DFT results

[DFT-r2SCAN] orthorhombic KLiHfTe3 (space group No. 63): electronic dielectric constant = 8.90, wavenumber of the softest optical phonon = 29 cm-1, max. Gamma-point phonon frequency (incl. LO/TO splitting) = 390 cm-1, highest principal index of refraction = 3.43, max. principal BEC of Hf = 8.55 e
[DFT-r2SCAN] TlSr2AsTe4 (space group Cm): electronic dielectric constant = 10.73